First-principles data

Formula; Space group; Case; Method; Remark; Result
chalcopyrite AISe; I-42d, no. 122; native In interstitial (In(i)); r2SCAN+rVV10 with HSE06 band edges; further charges may be stable; "number of unpaired electrons (q = +3) 0.00; number of unpaired electrons (q = +2) 1; number of unpaired electrons (q = +1) 0.00"
BeCu2SiS4; I-42m, no. 121; P-for-Si substitution (P(Si)); r2SCAN with HSE06 band edges; -; "number of unpaired electrons (q = +1) 0.00; number of unpaired electrons (q = 0) 1; number of unpaired electrons (q = -1) 0.00; number of unpaired electrons (q = -2) 1"
wolframite-type gallium orthotantalate; P2/c, no. 13; Cl-for-O substitution (Cl(O)), site 4g at 0.23 0.11 0.92; r2SCAN with HSE06 band edges; -; "number of unpaired electrons (q = +1) 0.00; number of unpaired electrons (q = 0) 1; number of unpaired electrons (q = -1) 0.00"
Bi4Ge3O12; I-43d; N on O's site; r2SCAN with HSE06 band edges; -; "number of unpaired electrons (q = +1) 2; number of unpaired electrons (q = 0) 1; number of unpaired electrons (q = -1) 0.00"
Ca2P2S6; P2_1/c, no. 14; Se-for-S substitution (Se(S)), site 4e at 0.27 0.69 0.95; r2SCAN with HSE06 band edges; further charges may be stable; "number of unpaired electrons (q = +2) 0.00; number of unpaired electrons (q = +1) 1; number of unpaired electrons (q = 0) 0.00"
BaSb2Se4; P2_1/c, no. 14; Se vacancy (V(Se)), site 4e at 0.23 0.16 0.57; r2SCAN+rVV10 with HSE06 band edges; further charges may be stable; "number of unpaired electrons (q = +2) 0.00; number of unpaired electrons (q = +1) 1; number of unpaired electrons (q = 0) 0.00"
C7H6Cl2N4; P2_1/c, no. 14; H vacancy (V(H)), site 4e at 0.23 0.15 0.2; r2SCAN+rVV10 with HSE06 band edges; further charges may be stable; number of unpaired electrons (q = 0) 1
Cs2PtC2; P-3m1; P on C's site; r2SCAN with HSE06 band edges; -; "number of unpaired electrons (q = +1) 0.00; number of unpaired electrons (q = 0) 1; number of unpaired electrons (q = -1) 0.00"